Computed values

[PET-OMat-S (machine-learned potential)] Ti3Co4 (I4/mmm): c44 = 69.88 GPa, Poisson's ratio (Hill) = 0.308, vL (polycrystal) = 5.790 km/s, polycrystalline transverse sound velocity = 3.050 km/s, Debye temperature from elastic constants = 431.3 K
[PET-OMat-S (machine-learned potential)] CaNbB4 (P6/mmm): c44 = 136.5 GPa, Poisson's ratio (Hill) = 0.142, vL (polycrystal) = 9.263 km/s, polycrystalline transverse sound velocity = 5.984 km/s, Debye temperature from elastic constants = 891.2 K